Computed values

r²SCAN shifted to the HSE06 gap run on CaSF [Cmce, orthorhombic] finished: index of refraction along a at a wavelength of 589 nm = 1.86, n_b(589 nm) = 2.20, refractive index along the c axis at 589 nm = 2.21
DFT (r2SCAN) run on InBF₄ [Pmn2₁, orthorhombic] finished: distance between the nearest boron and fluorine atoms = 1.40 angstrom, distance between the nearest indium and fluorine atoms = 2.49 angstrom
r²SCAN+U run on NiIn2PuO8 [C2/m] finished: E_hull = 120 meV/atom, density = 7.26 g/cc, spin-orbit-corrected formation energy per atom = -1.867 eV/atom
DFT (r2SCAN) run on GaV₄C₂ [Cmcm, orthorhombic] finished: net magnetization = 0.00 μB/atom
DFT (r2SCAN) run on KCu2TaS4 [Ama2] finished: E_coh (SOC) = 4.49 eV/atom
DFT (r2SCAN) run on AlCdCuS₃ [Cm, monoclinic] finished: electron effective mass along the b axis = 0.21 mₑ, electron effective mass m_e* at 5° from a = 0.23 mₑ, effective mass of electrons at an angle of 5° to the normal of the ab plane = 0.23 mₑ
DFT (r2SCAN) run on FeRuIrAl [F-43m] finished: ΔE_f = -0.56 eV/atom
DFT (r2SCAN) run on Zn₂Au₄Cu₅ [P2/m, monoclinic] finished: mean net atomic charge of Cu from Bader analysis = 0.21 e, mean net atomic charge of Au from Bader analysis = -0.49 e, mean net atomic charge of Zn from Bader analysis = 0.45 e
DFT (r2SCAN) run on Rh₃V [Pmmn, orthorhombic] finished: ΔE_f = -0.38 eV/atom
r²SCAN+rVV10 shifted to the HSE06 gap run on C15H17BrN2O4 [P21] finished: direct absorption edge (α = 1 μm⁻¹) = 5.62 eV, calculated onset energy in excess of the band gap E_g = 0.06 eV, direct absorption edge (α = 10 μm⁻¹) = 5.81 eV, α at 589 nm (direct transitions only) = 0.00 per μm, theoretical maximum power conversion efficiency of a 0.5 μm thick solar cell from direct absorption = 0.0 %
r²SCAN+rVV10 run on La₅P₄S [I4/mmm, tetragonal] finished: worst-axis ρ_0λ = 65.4 ×10⁻¹⁶ Ω m²
DFT (r2SCAN) run on CoGaSn2Te [P4/mmm] finished: ΔE_f = -0.04 eV/atom
DFT (r2SCAN) run on Rh₂HoGe₂ [I4/mmm, tetragonal] finished: CIE L* = 76, CIE 1976 a* coordinate = 1, colour coordinate b* = 7, metric chroma C*_ab = 7
hybrid DFT (HSE06) run on Na4SrBr6 [Cmcm] finished: calculated E_gap = 5.41 eV
DFT (r2SCAN) run on TcAcNa₂N₄ [Pmn2₁, orthorhombic] finished: mean atomic volume = 17.4 Å3/atom
DFT (r2SCAN) run on SnIn₄ZrMg₂ [I4/mmm, tetragonal] finished: magnitude of the Zr quadrupole coupling constant = 3.91 MHz, Zr NQR frequency ν_NQR (highest line) = 1.17 MHz, principal EFG component V_zz at the In site = -13.9 ×10²¹ V/m², quadrupole asymmetry parameter for indium = 0.11, magnitude of the In quadrupole coupling constant = 259 MHz, In NQR frequency ν_NQR (highest line) = 43.2 MHz